Calculated properties

r2SCAN run on La5Ge2As [I4/mcm] finished: ΔE_f = -0.94 eV per atom
r2SCAN+rVV10 run on SrCI [C2/m] finished: ΔE_f = -1.02 eV per atom